DFT results

* reaction Mo(NH2)(Cp)* → Mo(NH2)* + (Cp)* on Mo/N-terminated β-Mo2N(001): optB88-vdW//rev-vdW-DF2 (remark: the same calculation in rev-vdW-DF2 missed its lab check; DFT didn't follow the whole path) activation energy from the adsorbed reactant 1.34 eV